Al$_{2}$CaS$_{4}$ [I422, #97] (+1.6% uniaxial strain along [100]) was studied in HSEsol (remark: doubtful), where its directional harmonic mean hole mass ⟨1/m$_{h}$*⟩⁻¹ equals 1.041 m0.
Within DFT (r2SCAN), CsRb2Ag3As2 [R-3m] (-3% biaxial strain in the (0001) plane) is found to have a directional harmonic mean hole mass ⟨1/m$_{h}$*⟩⁻¹ of 0.544 m0, an energy relative to the unstrained structure of 7.023 meV per atom and a mean in-plane normal stress in the tension-positive convention of -1.262 GPa.
Sr$_{3}$Ga$_{3}$Ge$_{2}$TaO$_{14}$ [P321, #150] (+1% biaxial strain in the (0001) plane) was studied in DFT (r2SCAN) (remark: doubtful), where its directional harmonic mean hole mass ⟨1/m$_{h}$*⟩⁻¹ equals 3.182 m0.
Within DFT (r2SCAN), BiPbSe$_{2}$F [P4/nmm, #129] (on the lattice of BaBiSe2F) (remark: doubtful) is found to have a directional harmonic mean hole mass ⟨1/m$_{h}$*⟩⁻¹ of 0.258 m0.
Within DFT (r2SCAN), ZrHfSiO$_{6}$ [P3m1, #156] (remark: doubtful) is found to have a directional harmonic mean hole mass ⟨1/m$_{h}$*⟩⁻¹ of 1.418 m0.
Within DFT (PBEsol), W2CdSrO8 [I-4, #82] (remark: doubtful) is found to have a directional harmonic mean hole mass ⟨1/m$_{h}$*⟩⁻¹ of 2.276 m0.
Within DFT (PBEsol), anticotunnite Li$_{2}$O (+1.5% uniaxial strain along [001], other dimensions held) (remark: doubtful) is found to have a directional harmonic mean hole mass ⟨1/m$_{h}$*⟩⁻¹ of 1.505 m0.
kyanite (Al$_{2}$SiO$_{5}$) (-3.6% biaxial strain in the (100) plane, other dimensions held) was studied in DFT (r2SCAN), where its directional harmonic mean hole mass ⟨1/m$_{h}$*⟩⁻¹ equals 1.988 m0, its energy relative to the unstrained structure equals 40.65 meV per atom and its mean in-plane normal stress in the tension-positive convention equals -20.57 GPa.
Within rVV10, C$_{4}$H$_{4}$GaI$_{3}$N$_{2}$ [P$\bar{1}$, #2] (-1.2% biaxial strain in the (010) plane) (remark: doubtful) is found to have a directional harmonic mean hole mass ⟨1/m$_{h}$*⟩⁻¹ of 1.570 m0.
AlN [F-43m] (at 3 GPa) was studied in hybrid DFT (HSE06) (remark: doubtful), where its directional harmonic mean hole mass ⟨1/m$_{h}$*⟩⁻¹ equals 0.659 m0.
Within r²SCAN+D3(BJ), SrCaSb4O8 [Cm] is found to have a directional harmonic mean hole mass ⟨1/m$_{h}$*⟩⁻¹ of 1.545 m0 and a median optical transition energy E$_{med}$ of 7.074 eV.
Within TM, C$_{4}$H$_{10}$Se [P1, #1] is found to have a directional harmonic mean hole mass ⟨1/m$_{h}$*⟩⁻¹ of 4.973 m0.
MgS [P63mc] was studied in GLLB-SC, where its directional harmonic mean hole mass ⟨1/m$_{h}$*⟩⁻¹ equals 0.926 m0.
rhombohedral FeBiO$_{3}$ [R3c, #161] (+1.8% shear strain between [0001] and [11-20]) was studied in DFT (r2SCAN) (remark: doubtful), where its directional harmonic mean hole mass ⟨1/m$_{h}$*⟩⁻¹ equals 1.503 m0.
Li$_{5}$PSe [P4/mmm, #123] was studied in DFT (r2SCAN) (remark: doubtful), where its directional harmonic mean hole mass ⟨1/m$_{h}$*⟩⁻¹ equals 0.478 m0.
BaCaCu4O6 [P21/m] was studied in r²SCAN+rVV10 (remark: doubtful), where its directional harmonic mean hole mass ⟨1/m$_{h}$*⟩⁻¹ equals 1.008 m0.
NbBiBa$_{2}$O$_{6}$ [R3, #146] was studied in rev-vdW-DF2, where its directional harmonic mean hole mass ⟨1/m$_{h}$*⟩⁻¹ equals 2.027 m0.
InSe [C2/m] (-1.5% biaxial strain in the (100) plane) was studied in r²SCAN+D3(BJ) (remark: doubtful: it relaxed to a cell whose proportions differ from the given one's by over 8%), where its directional harmonic mean hole mass ⟨1/m$_{h}$*⟩⁻¹ equals 0.302 m0, its energy relative to the unstrained structure equals 2.176 meV per atom and its mean in-plane normal stress in the tension-positive convention equals -0.881 GPa. Measurements on unstrained InSe (γ, R3m) find a hole mass of 0.73 m_e (in the basal plane, photoluminescence).
ZrSHCl [R3m, #160] was studied in mTASK (remark: doubtful), where its directional harmonic mean hole mass ⟨1/m$_{h}$*⟩⁻¹ equals 0.878 m0.
Within r²SCAN+D3(BJ)-ATM+SOC, CIN [R3m] (at 2 GPa) (remark: doubtful) is found to have a directional harmonic mean hole mass ⟨1/m$_{h}$*⟩⁻¹ of 1.203 m0.
Within DFT (r2SCAN), Ag$_{2}$SiS$_{3}$ [P2$_{1}$/c, #14] (+3% biaxial strain in the (001) plane) is found to have a directional harmonic mean hole mass ⟨1/m$_{h}$*⟩⁻¹ of 1.800 m0, an energy relative to the unstrained structure of 6.485 meV per atom and a mean in-plane normal stress in the tension-positive convention of 1.618 GPa.
Within WC, BiMgRaH [P3m1, #156] is found to have a directional harmonic mean hole mass ⟨1/m$_{h}$*⟩⁻¹ of 0.323 m0.
Within TASK, Se [C222$_{1}$, #20] (-1% uniaxial strain along [010]) is found to have a directional harmonic mean hole mass ⟨1/m$_{h}$*⟩⁻¹ of 0.885 m0. Experiment gives unstrained Se (trigonal, P3121) a hole mass of 1.4 m_e (density-of-states).
Within DFT (r2SCAN), Cd$_{4}$MgS$_{3}$Te$_{2}$ [R3m, #160] is found to have a directional harmonic mean hole mass ⟨1/m$_{h}$*⟩⁻¹ of 0.356 m0.